[PBE0-D3(BJ)//ωB97X-D3(BJ)] gaseous SeO2Cl2, name: dichlorodioxoselenium (remark: this method's mean absolute error is over its lab check's limit): EA_ad = 3.65 eV